Calculated properties

formula; symmetry; system; functional; remark; result
Co12 Mo1 Nb2 Ta1; I4mm, #107; neutral tantalum on the cobalt site (TaCo) (site 1 of 4), 32-atom cell; DFT-r2SCAN; -; "mean outward NN displacement Δr around the defect 0.077 Å; maximum host-atom displacement 0.179 Å"
Hf1 Nb1 Te6 Ti1; Cm, #8; -; HSE06+D3(BJ); -; heat of formation -0.73 eV atom⁻¹
S4 Sn1 Ti1(110) surface; Imma, #74; 5.0 Å film; WC; -; E_vac − E_CBM 5.18 eV
Ge1 Se3 Sn1; P2₁/c, #14; -; r2SCAN+rVV10; -; "cell parameter a 7.491 Å; b-axis lattice constant 10.44 Å; lattice parameter c 7.273 Å"
Cu1 Ni2 Ta1; Pmmn, #59; -; DFT-PBEsol; -; V/N 12.2 Å³ per atom
Cl6 Cu2 Te1; R3̄, #148; -; r2SCAN+D3(BJ); doubtful; harmonic average of the effective mass of holes over crystal directions 3.508 m₀
Au1 In2 Ni2(100) surface; P4/mbm, #127; 13.7 Å film; AM05; doubtful: it includes the strain energy of another functional's geometry; E_surf 1.73 J/m2
Ge1 La1 Mn2 Si1; I4mm, #107; molybdenum on the manganese site (MoMn), 1 in 10; r2SCAN+rVV10; -; "DOS near E_F (about ±0.4 eV) 0.565 states/eV per atom; spin polarization near E_F -27.09 %; net μ_spin per cell 33.27 μ_B; maximum local spin moment 3.874 μ_B"